Calculated properties

transition-state theory on optB88-vdW//r2SCAN+rVV10 run on a-InGaZnO₄ (6.9 OH/nm²), reaction O-H* + Ru(EtCp)2 → O-Ru(EtCp)* + EtCpH (Ru(EtCp)2 = bis(ethylcyclopentadienyl)ruthenium), 1.16 nm² supercell, gas pressure 10 Pa (remark: r2SCAN+rVV10 missed its lab check on sticking probabilities; crowded by its periodic images; one patch of a glass that a learned potential made; the slab has a lower form) finished: Arrhenius activation energy for reaction from the adsorbed state (250 °C) = 1.67 eV, log10[k(250 °C)/s⁻¹] for the adsorbed precursor state reacting = -3.8
ωB97M-V//r2SCAN+rVV10 run on SiOCH model surface of methylated a-SiO₂ (2.8 Si-CH₃/nm², 1.4 OH/nm²), (cyclopentadienyl)trimethoxohafnium adsorbed, 1.45 nm² of surface per supercell (remark: not checked against measurements; one patch of a glass that a learned potential made; the slab may have a lower form) finished: molecular adsorption energy (negative if bound) = -1.24 eV